Calculated properties

I8BrCl3 in P1, -2.25% biaxial strain in the (100) plane
functional: HSE06+D3(BJ)
lowest optical phonon at the zone centre (negative if imaginary): 15.12 cm⁻¹

IrPt₂Zn in P4/mmm, #123
functional: HSE12s
lowest optical phonon at the zone centre (negative if imaginary): 107.8 cm⁻¹

CdZn₂STe₂ in I4̄m2, #119, uniaxial strain ε = -3% along [001]
functional: Stillinger-Weber (force field)
lowest optical phonon at the zone centre (negative if imaginary): 71.99 cm⁻¹

CsLiCdO₂ in C2/m, #12
functional: HSE06
lowest optical phonon at the zone centre (negative if imaginary): 24.98 cm⁻¹

BaAsF in Cmcm, #63, -1% equibiaxial strain in (001)
functional: r2SCAN
lowest optical phonon at the zone centre (negative if imaginary): 83.03 cm⁻¹

Cu₂CdSnS₂Se₂ in Fmm2, #42
functional: PET-MAD-S 1.6 (machine-learned potential)
lowest optical phonon at the zone centre (negative if imaginary): 53.02 cm⁻¹
mean lattice thermal conductivity at 300 K: 4.151 W/(m K)
mean lattice thermal conductivity at 300 K with a single isotope of each element: 4.200 W/(m K)

Ta₃Sb₂ in R3̄m, #166, at the lattice parameters of Sc₃Sb₂
functional: MACE-MPA-0 (machine-learned potential)
lowest optical phonon at the zone centre (negative if imaginary): -36.70 cm⁻¹

Ti₂ZnPb in P4/mmm, #123
functional: HSEsol
lowest optical phonon at the zone centre (negative if imaginary): 131.6 cm⁻¹

La₂AlInO₆ in P2₁/c, #14
functional: r2SCAN
lowest optical phonon at the zone centre (negative if imaginary): 88.26 cm⁻¹
mean electronic relative permittivity: 4.382
long-wavelength refractive index (mean over directions): 2.093

AuSi in Immm
functional: HSEsol
lowest optical phonon at the zone centre (negative if imaginary): 41.82 cm⁻¹

In₅P₂As₃ in I4̄m2, #119
functional: GFN1-xTB (tight binding)
lowest optical phonon at the zone centre (negative if imaginary): 12.94 cm⁻¹

Ti₂Cd in I4/mmm, #139
functional: HISS
lowest optical phonon at the zone centre (negative if imaginary): 105.3 cm⁻¹